- Ti3Rh2Cd3 [P-62m], (10-10) surface: r2SCAN work function 4.21 eV
- UZrC2 [R-3m], (10-14) surface: LDA work function 2.89 eV
- Y₃C₂ [P-3m1], (0001) face: rev-vdW-DF2 work function 3.59 eV
- Sc₂ZrAg [P4/mmm], (001) face: r2SCAN work function 3.91 eV
- LiPb3 [I4/mmm], (101) surface: r2SCAN work function 3.57 eV
- Ti₃Si [P4₂/n], (100) face: r2SCAN work function 3.86 eV
- ZrRhP [Pnma], (210) face: r2SCAN work function 3.99 eV
- La2IrCu3 [Pmmn], (011) surface: r2SCAN work function 3.23 eV
- Fe₃Pd₈ [C2/m], (20-5) face: r2SCAN work function 4.66 eV
- Sc2RhIn [Fm-3m], (110) surface: r2SCAN work function 3.83 eV
- ScTiO [P4/nmm], (001) surface: r2SCAN+rVV10 work function 1.63 eV
- ThNi2Si2 [I4/mmm], (112) surface, no spin: r2SCAN work function 4.06 eV
- ScNiCu [Cmcm], (011) face, NSP calculation: r2SCAN work function 3.65 eV
- L12 ScPt₃, (221) face: r2SCAN work function 4.56 eV
- Ba₂IrO₃ [Immm], (001) face: r2SCAN work function 1.50 eV
- LiTi₄N₅ [I4/m], (310) face: r2SCAN work function 3.17 eV
- Zr₂Se [Pnnm], (100) face: r2SCAN work function 3.83 eV
- LaCu [Pnma], (211) face: r2SCAN+rVV10 work function 3.06 eV
- PaPt3 [P63/mmc], (10-10) surface: r2SCAN work function 4.66 eV
- Ta₂NbRh₃ [Pmma], (111) face: r2SCAN work function 4.21 eV
- La₄Zn₂O [I4/mmm], (112) face: r2SCAN+rVV10 work function 3.26 eV
- Tb₂Ir₂Hg [C2/c], (010) face: PBEsol work function 3.70 eV
- Ni₈Si₂P [C2/m], (11-1) face, NSP calculation: r2SCAN work function 4.65 eV
- Nb₂CuSi₂ [P4/mbm], (210) face: r2SCAN work function 3.86 eV
- Mo3Ir [Pm-3n], (310) surface: PBEsol work function 4.51 eV
- Sc5Zr5Ga6 [Amm2], (120) surface: r2SCAN work function 3.48 eV
- Nb6ReAu [Pm-3], (221) surface: r2SCAN work function 3.85 eV
- HfMoAl₆ [P4/mmm], (101) face: r2SCAN work function 4.25 eV
- CoAuSn₂ [P-3m1], (10-10) face, NSP calculation: RPBE work function 4.17 eV
- PrAl2Si2 [P-3m1], (10-11) surface: r2SCAN work function 3.47 eV
- SrMgSn [Pnma], (101) face: r2SCAN work function 2.62 eV
- Zr₃As [P4₂/n], (210) face: r2SCAN work function 3.22 eV